First-principles data

r2SCAN on HSE06 geometries run on wurtzite GaN (space group P6₃mc, No. 186), gallium-on-nitrogen antisite, charge +3, spin 1/2, about Cs symmetry, nucleus: Ga with 4 N at 1.92 to 1.96 Å, 4.63 Å from the atom with the most spin, mean of 2 alike (remark: this charge is never the stable one) finished: integrated spin magnetization in the atom's Voronoi volume = 0.008 electrons
HSE06 run on zinc-blende GaAs (space group F-43m, No. 216), arsenic self-interstitial, charge 0, spin 1/2, about Cs symmetry, nucleus: Ga with 4 As at 2.35 to 2.50 Å, 2.35 Å from the atom with the most spin finished: integrated spin magnetization in the atom's Voronoi volume = 0.012 electrons, s contribution to the site's PAW-sphere spin magnetisation = -0.003 electrons, spin-up minus spin-down p occupation in the atom's PAW sphere = -0.007 electrons, integrated d spin density inside the atomic PAW sphere = 0.011 electrons
PBEsol on HSE06 geometries run on diamond cubic Si (space group Fd-3m), Mn on Si's site, charge -2, spin 5/2, about Td symmetry, nucleus: Si with 4 Si at 2.35 to 2.36 Å, 7.71 Å from the atom with the most spin, mean of 12 alike finished: integrated spin magnetization in the atom's Voronoi volume = 0.010 electrons
PBEsol on HSE06 geometries run on 4H-SiC (space group P6₃mc, No. 186), defect pair of a silicon-on-carbon antisite and a hydrogen interstitial, 4H polytype, charge 0, spin 1/2, on the hexagonal site of C, about Cs symmetry, nucleus: Si with 3 C at 1.87 Å and 1 Si at 2.15 Å, 2.5 Å from the atom with the most spin, mean of 2 alike (remark: this charge is never the stable one) finished: integrated spin magnetization in the atom's Voronoi volume = 0.015 electrons
r2SCAN on HSE06 geometries run on zinc-blende SiGe (space group F-43m), P on Si's site next to interstitial H, an ordered alloy, charge +1, spin 1/2, about C3v symmetry, nucleus: Si with 4 Ge at 2.38 to 2.40 Å, 6.57 Å from the atom with the most spin, mean of 3 alike (remark: this charge is never the stable one) finished: integrated spin magnetization in the atom's Voronoi volume = 0.008 electrons
r2SCAN on HSE06 geometries run on sapphire (Al₂O₃), phosphorus dopant on an aluminum site, charge -3, spin 1/2, about C1 symmetry, nucleus: P with 2 O at 1.87 to 1.94 Å, part of the defect and with the most spin (remark: this charge is never the stable one) finished: integrated spin magnetization in the atom's Voronoi volume = 0.571 electrons
r2SCAN on HSE06 geometries run on monoclinic HfO₂ (space group P2₁/c, No. 14), molybdenum dopant on a hafnium site, charge -1, spin 3/2, about C1 symmetry, nucleus: Hf with 7 O at 2.05 to 2.24 Å, 3.16 Å from the atom with the most spin finished: integrated spin magnetization in the atom's Voronoi volume = 0.004 electrons
HSE06 run on β-Si3N4 (space group P63/m), Mg on Si's site next to interstitial H, charge 0, spin 1/2, about Cs symmetry, nucleus: Si with 4 N at 1.73 to 1.74 Å, 3.33 Å from the atom with the most spin, mean of 2 alike finished: integrated spin magnetization in the atom's Voronoi volume = 0.000 electrons, spin-up minus spin-down p occupation in the atom's PAW sphere = -0.001 electrons, integrated d spin density inside the atomic PAW sphere = 0.001 electrons
PBEsol on HSE06 geometries run on zinc-blende InP (space group F-43m), vacancy of P, charge +2, spin 1/2, about C3v symmetry, nucleus: P with 4 In at 2.51 to 2.59 Å, 5.05 Å from the atom with the most spin, mean of 3 alike (remark: this charge is never the stable one) finished: integrated spin magnetization in the atom's Voronoi volume = 0.017 electrons
r2SCAN on HSE06 geometries run on zinc-blende GaP (space group F-43m, No. 216), phosphorus monovacancy, charge +2, spin 1/2, about C3v symmetry, nucleus: P with 4 Ga at 2.35 to 2.37 Å, 5.77 Å from the atom with the most spin, mean of 6 alike (remark: this charge is never the stable one) finished: integrated spin magnetization in the atom's Voronoi volume = 0.004 electrons
HSE06 run on low quartz (SiO₂), copper dopant on a silicon site, charge -2, spin 1/2, about C2 symmetry, nucleus: Si with 4 O at 1.55 to 1.65 Å, 3.12 Å from the atom with the most spin, mean of 2 alike finished: integrated spin magnetization in the atom's Voronoi volume = 0.003 electrons, spin-up minus spin-down p occupation in the atom's PAW sphere = 0.001 electrons, integrated d spin density inside the atomic PAW sphere = 0.002 electrons
PBEsol on HSE06 geometries run on orthorhombic Si₂N₂O (space group Cmc2₁, No. 36), germanium dopant on a silicon site, charge -1, spin 1/2, about C1 symmetry, nucleus: Si with 1 O at 1.64 Å and 3 N at 1.67 to 1.73 Å, 3.01 Å from the atom with the most spin (remark: this charge is never the stable one) finished: integrated spin magnetization in the atom's Voronoi volume = 0.010 electrons
HSE06 run on bixbyite In₂O₃, cobalt dopant on an indium site, charge +1, spin 1/2, on the In site with 6 O at a mean 2.18 Å, about S6 symmetry, nucleus: Co with 6 O at 1.94 Å, part of the defect and with the most spin finished: integrated spin magnetization in the atom's Voronoi volume = 1.334 electrons, s contribution to the site's PAW-sphere spin magnetisation = 0.012 electrons, spin-up minus spin-down p occupation in the atom's PAW sphere = 0.022 electrons, integrated d spin density inside the atomic PAW sphere = 1.294 electrons
PBEsol on HSE06 geometries run on diamond-cubic Ge, defect pair of substitutional boron and a lattice vacancy, at the measured lattice, charge 0, spin 1/2, about Cs symmetry, nucleus: Ge with 4 Ge at 2.45 to 2.47 Å, 2.47 Å from the atom with the most spin, mean of 2 alike (remark: sensitive to the k-mesh) finished: integrated spin magnetization in the atom's Voronoi volume = 0.040 electrons